Calculated properties

AuInGa₂ [R3m, #160]; r2SCAN; unscreened Drude plasma energy: 7.95 eV; minimum unscreened plasma energy over polarizations: 7.73 eV; lowest plasmon excitation energy: 12.34 eV; plasmonic figure of merit −ε′/ε″ at 633 nm: 1.4; solar-weighted absorptance of an optically thick sample: 19 %; T_vis of a 10 nm film: 18 %
SrAgGe₂O₆ [C2/c, #15]; r2SCAN shifted to the HSE06 gap; static refractive index n(0): 1.93; ion-clamped dielectric constant: 3.72; index of refraction at 589 nm: 2.67; optical birefringence (λ → ∞): 0.195; optical birefringence at 589 nm: 0.888; direct absorption edge (α = 1 μm⁻¹): 2.02 eV
KPbBr3 [Cmcm]; r2SCAN+rVV10; electron effective mass along the a axis: 0.35 m₀; m_e*[001]: 0.47 m₀; m_e*[010]: 2.4 m₀
pyrochlore Dy₂V₂O₇; r2SCAN+U; average net Bader charge per Dy atom: 2.22 e; average net Bader charge per V atom: 2.26 e; average net Bader charge per O atom: -1.28 e